Calculated properties

[hybrid DFT (HSE06)] wurtzite gallium nitride, Be_Ga-Zn_Ga complex, spin state with total moment 1 μB for defect charge -1 and 0 μB for defect charge -2 (remark: the pair isn't bound at some charges): transition level above valence band (-1/-2) = 1.05 eV, transition level below conduction band (-1/-2) = 2.16 eV
[RPBE//r2SCAN+rVV10] Ge(100)-(2×1), with one F on each dimer atom, etch step (*Ge)2GeF2 + H(g) → (*Ge)GeHF2 + *Ge• (H• breaking the Ge-Ge back bond; once the site has reacted with 1 F2), 1.28 nm² cell (remark: not checked against measurements): reaction energy (from the separated reactants to the product) = -1.26 eV, reaction energy (from the separated reactants to the product, at the best site found) = -1.40 eV
[r2SCAN+rVV10] single V atom on S-deficient freestanding monolayer 1T-TiS2, with a closest pair of S atoms removed from the top and bottom surfaces, transition state for permeation through the layer: distance from the sheet's mid-plane = 0.37 Å, Bader charge of V = 1.19 e, Hirshfeld moment of V = 2.30 μB, net spin moment = 5 μB, shortest V-S distance = 2.31 Å, shortest V-Ti distance = 2.81 Å
[DFT (r2SCAN)] polar o-HfO2 with 6.25% of the cations replaced by Nd and 1.56% of the O sites left vacant as compensation, coherent with the (111) plane of the polar phase at -2% biaxial strain, in its own most stable orientation, one SQS supercell (Hf30Nd2O63) (remark: not checked against measurements): shortest edge of the pseudocubic cell = 5.041 Å, middle edge of the pseudocubic cell = 5.078 Å, longest edge of the pseudocubic cell = 5.229 Å
[DFT (r2SCAN)] amorphous indium gallium zinc oxide with an atomic ratio of In:Ga:Zn = 1:4:1, O atom (bonded to 3 Ga and 1 Zn; 2.84 Å from the defect) at an O vacancy holding one H (charge +1; as H on metal; the missing O was bonded to 2 Ga; nearest metals Ga at 1.8 Å, Ga at 2.4 Å, Zn at 2.7 Å, Ga at 2.9 Å and Zn at 3.0 Å) (remark: such values missed their lab check; a learned potential made the glass): quadrupole coupling C_Q of ¹⁷O = 2.35 MHz, field-gradient asymmetry η = 0.52
[r2SCAN on HSE06 geometries] 4H-silicon carbide, P_Si-Sc_Si complex, 4H, q = +1, S = 1/2, Si(k)–Si(k) sites, approx. C1 symmetry: net spin on all the C atoms = 0.88 electrons, net spin on all the P atoms = 0.00 electrons, net spin on all the Sc atoms = 0.11 electrons, net spin on all the Si atoms = 0.02 electrons
[r2SCAN with semicore states] amorphous indium gallium zinc oxide with an atomic ratio of In:Ga:Zn = 2:3:1, O atom (bonded to 1 In and 2 Ga at 1.82 to 2.27 Å), non-defective cell, melt-quench realization 6 (remark: such values missed their lab check; a learned potential made the glass): quadrupole coupling C_Q of ¹⁷O = -4.26 MHz
[DLPNO-CCSD(T)/CBS//B3LYP-D4 plus ωB97M-V/SMD solvation] the aqueous cleavage of the B-N bond of B(NH2)2-NHB(NH2)2 (a cluster model of boron nitride) by HF, 3 further explicit waters, etchant at 1 mol/L, associative path (remark: this method missed its lab check): Gibbs energy of the product complex relative to the separated reactants (25 °C) = -42.4 kJ/mol